Simulation summary

According to r²SCAN with semicore states, an O atom (bonded to 1 In and 3 Zn at 1.94 to 2.18 Å) in a-In–Ga–Zn–O with cation ratio In:Ga:Zn = 2:1:1 (quenched structure 3, no defects) (remark: such values missed their lab check; a learned potential made the glass) has a quadrupole coupling C_Q of ¹⁷O of -1.80 MHz.

According to ωB97M-V//r²SCAN+rVV10, MoO2Cl2 adsorbate on bixbyite In2O3(111) bearing 3.4 bridging F per nm² from fluorination (molecularly adsorbed at 0.56 per nm²) (remark: not checked against measurements; a bond of the surface opens) has an adsorption energy (negative if bound) of -1.95 eV.

At the HISS level, F on O's site in amorphous Ga-Zn oxide (Ga:Zn = 5:1) (at an O site originally bonded to Ga at 1.85 Å, Ga at 1.86 Å, Ga at 1.96 Å, Fermi level at the conduction band minimum, against ½F2 and ½O2) (remark: a learned potential made the glass; not checked against measurements; one site in one model; may include the glass's own relaxation) shows a formation energy (charge +1) of 0.73 eV and a formation energy (charge -1) of 0.38 eV.

At the HSE06 ΔSCF on r²SCAN geometries level, a Zn atom (with a share of the trapped electrons; neighbours O at 1.98, 2.17 and 2.20 Å; nearest metal In at 2.58 Å; 1.57 Å from the defect) at an O vacancy holding one H (charge -1; as H on metal; the missing O was bonded to 1 In, 1 Ga and 1 Zn; nearest metals Zn at 1.6 Å, In at 2.0 Å, Ga at 2.5 Å, Zn at 3.1 Å and Zn at 3.5 Å) in amorphous InGaZnO4 generated with a cooling rate of 270 K/ps (remark: not checked against measurements; a learned potential made the glass; it may ionize in a larger cell; metals trap two of the electrons, and in HSE06 such forms are almost never as stable as charge +1; includes a lasting rearrangement of the glass; without the cell's charged background, about 0.2 eV higher per unit of positive charge) shows a core-level Zn 2p binding-energy shift (relative to its element's mean in the defect-free film) of -0.08 eV.